DFT results

| Formula | Space group | System | Theory | Remark | Result |
|---|---|---|---|---|---|
| NbSe2Cl2 | P-1 | - | a photodiode's simulation (drift-diffusion, with HSE06's gap and AMSET on r²SCAN's bands) | - | photodiode 3 dB bandwidth 0.63 GHz; bandwidth-efficiency product (BEP) 0.63 GHz; photocurrent density at saturation 19.7 A/cm²; QE at 355 nm 100 % |
| PbS3 | P21/m, no. 11 | - | a photodiode's simulation (drift-diffusion, with HSE06's gap and AMSET on r²SCAN's bands) | - | photodiode 3 dB bandwidth 0.75 GHz; bandwidth-efficiency product (BEP) 0.75 GHz; photocurrent density at saturation 152.2 A/cm²; QE at 780 nm 100 % |
| AgPtO2 | P2/m, no. 10 | - | a photodiode's simulation (drift-diffusion, with HSE06's gap and AMSET on r²SCAN's bands) | - | photodiode 3 dB bandwidth 1.26 GHz; bandwidth-efficiency product (BEP) 1.26 GHz; photocurrent density at saturation 73.8 A/cm²; QE at 193 nm 100 % |
| BiScO4 | Cmmm, no. 65 | wavelength: 580, thickness: 500, diameter: 5, bias: 0, gap: HSE06, bands: semilocal | a photodiode's simulation (drift-diffusion, with HSE06's gap and AMSET on r²SCAN's bands) | - | photodiode 3 dB bandwidth 5.81 GHz; QE at 580 nm 3 %; bandwidth-efficiency product (BEP) 0.18 GHz; photocurrent density at saturation 1814.8 A/cm² |
| RuSbS | P21/c | - | a photodiode's simulation (drift-diffusion, with HSE06's gap and AMSET on r²SCAN's bands) | - | photodiode 3 dB bandwidth 3.39 GHz; bandwidth-efficiency product (BEP) 3.39 GHz; photocurrent density at saturation 335.8 A/cm²; QE at 355 nm 100 % |
| CdSbS2Cl | Pnma, no. 62 | - | a photodiode's simulation (drift-diffusion, with HSE06's gap and carriers and r²SCAN+rVV10's spectrum) | for evenly absorbed light, since the calculation absorbs none | photodiode 3 dB bandwidth 1.50 GHz; photocurrent density at saturation 1662.1 A/cm² |
| wurtzite boron monophosphide | - | - | a photodiode's simulation (drift-diffusion, with HSE06's gap and carriers and r²SCAN+rVV10's spectrum) | for evenly absorbed light, since the calculation absorbs none | photodiode 3 dB bandwidth 165.72 GHz; photocurrent density at saturation 73785.9 A/cm² |
| double perovskite Ba2MgWO6 | Fm-3m | - | a photodiode's simulation (drift-diffusion, with HSE06's gap and AMSET on r²SCAN's bands) | - | photodiode 3 dB bandwidth 3.04 GHz; bandwidth-efficiency product (BEP) 3.04 GHz; photocurrent density at saturation 619.4 A/cm²; QE at 213 nm 100 % |
| PbBi2Se4 | R-3m, no. 166 | wavelength: 780, thickness: 2500, diameter: 30, bias: 5, gap: HSE06, bands: semilocal, permittivity: 33.3 | a photodiode's simulation (drift-diffusion from r²SCAN+rVV10 and HSE06, with an input set by hand) | with an input set by hand | photodiode 3 dB bandwidth 10.19 GHz; QE at 780 nm 100 %; bandwidth-efficiency product (BEP) 10.19 GHz; photocurrent density at saturation 1369.1 A/cm² |
| NbTe4Br | C2/c | - | a photodiode's simulation (drift-diffusion, with HSE06's gap and AMSET on r²SCAN's bands) | - | photodiode 3 dB bandwidth 0.96 GHz; bandwidth-efficiency product (BEP) 0.96 GHz; photocurrent density at saturation 83.6 A/cm²; QE at 355 nm 100 % |
| magnesium chromate(VI) | Cmcm, no. 63 | - | a photodiode's simulation (drift-diffusion, with HSE06's gap and AMSET on r²SCAN's bands) | - | photodiode 3 dB bandwidth 0.66 GHz; bandwidth-efficiency product (BEP) 0.66 GHz; photocurrent density at saturation 37.7 A/cm²; QE at 193 nm 100 % |
| Ag3SbS4 | Pmn21, no. 31 | - | a photodiode's simulation (drift-diffusion, with HSE06's gap and carriers and r²SCAN's spectrum) | - | photodiode 3 dB bandwidth 3.93 GHz; bandwidth-efficiency product (BEP) 3.28 GHz; photocurrent density at saturation 617.6 A/cm²; QE at 980 nm 83 % |
| pyrite-type germanium(IV) oxide | - | - | a photodiode's simulation (drift-diffusion, with HSE06's gap and AMSET on r²SCAN's bands) | - | photodiode 3 dB bandwidth 13.45 GHz; bandwidth-efficiency product (BEP) 13.45 GHz; photocurrent density at saturation 1453.2 A/cm²; QE at 248 nm 100 % |
| InGeSe | R-3m, no. 166 | - | a photodiode's simulation (drift-diffusion, with HSE06's gap and AMSET on r²SCAN's bands) | - | photodiode 3 dB bandwidth 33.60 GHz; bandwidth-efficiency product (BEP) 33.60 GHz; photocurrent density at saturation 2039.2 A/cm²; QE at 670 nm 100 % |
| AuScS2 | R-3m, no. 166 | wavelength: 700, thickness: 2000, diameter: 50, bias: 3, gap: HSE06, bands: semilocal | a photodiode's simulation (drift-diffusion, with HSE06's gap and AMSET on r²SCAN's bands) | for evenly absorbed light, since the calculation absorbs none | photodiode 3 dB bandwidth 3.49 GHz; photocurrent density at saturation 509.6 A/cm² |
| RbIn3S5 | P2/m, no. 10 | wavelength: 355, thickness: 2000, diameter: 50, bias: 3, gap: HSE06, bands: hse06 | a photodiode's simulation (drift-diffusion, with HSE06's gap and carriers and r²SCAN+rVV10's spectrum) | - | photodiode 3 dB bandwidth 1.17 GHz; QE at 355 nm 100 %; bandwidth-efficiency product (BEP) 1.17 GHz; photocurrent density at saturation 120.8 A/cm² |
| BaAgBiSe3 | P21/m | - | a photodiode's simulation (drift-diffusion, with HSE06's gap and AMSET on r²SCAN's bands) | - | photodiode 3 dB bandwidth 1.06 GHz; bandwidth-efficiency product (BEP) 1.06 GHz; photocurrent density at saturation 130.4 A/cm²; QE at 355 nm 100 % |
| LaTeCl | Pnma, no. 62 | - | a photodiode's simulation (drift-diffusion, with HSE06's gap and AMSET on r²SCAN's bands) | - | photodiode 3 dB bandwidth 1.85 GHz; bandwidth-efficiency product (BEP) 1.85 GHz; photocurrent density at saturation 151.2 A/cm²; QE at 355 nm 100 % |
| Al2Se2S | Imm2 | - | a photodiode's simulation (drift-diffusion, with HSE06's gap and AMSET on r²SCAN's bands) | - | photodiode 3 dB bandwidth 5.57 GHz; bandwidth-efficiency product (BEP) 5.57 GHz; photocurrent density at saturation 281.3 A/cm²; QE at 193 nm 100 % |
| SnP2S6 | R3, no. 146 | - | a photodiode's simulation (drift-diffusion, with HSE06's gap and AMSET on r²SCAN's bands) | - | photodiode 3 dB bandwidth 2.90 GHz; bandwidth-efficiency product (BEP) 2.90 GHz; photocurrent density at saturation 173.7 A/cm²; QE at 355 nm 100 % |
| trizirconium tetranitride | Pnma, no. 62 | - | a photodiode's simulation (drift-diffusion, with HSE06's gap and AMSET on r²SCAN's bands) | - | photodiode 3 dB bandwidth 9.10 GHz; bandwidth-efficiency product (BEP) 8.88 GHz; photocurrent density at saturation 8281.6 A/cm²; QE at 430 nm 98 % |
| Ca2Ge3O8 | C2/m, no. 12 | - | a photodiode's simulation (drift-diffusion, with HSE06's gap and AMSET on r²SCAN's bands) | - | photodiode 3 dB bandwidth 7.53 GHz; bandwidth-efficiency product (BEP) 7.53 GHz; photocurrent density at saturation 667.7 A/cm²; QE at 193 nm 100 % |
| BaYCuTe3 | Cmcm, no. 63 | - | a photodiode's simulation (drift-diffusion, with HSE06's gap and AMSET on r²SCAN's bands) | - | photodiode 3 dB bandwidth 1.56 GHz; bandwidth-efficiency product (BEP) 1.56 GHz; photocurrent density at saturation 87.1 A/cm²; QE at 355 nm 100 % |
| tetragonal lead(II) tellurite | - | - | a photodiode's simulation (drift-diffusion, with HSE06's gap and AMSET on r²SCAN's bands) | - | photodiode 3 dB bandwidth 0.81 GHz; bandwidth-efficiency product (BEP) 0.81 GHz; photocurrent density at saturation 188.3 A/cm²; QE at 266 nm 100 % |